DFT results

PBEsol gives Sr2ZrTiO6 in I4/m (+1% uniaxial strain along [001], other dimensions held) a calculated minimum vertical band gap of 2.715 eV.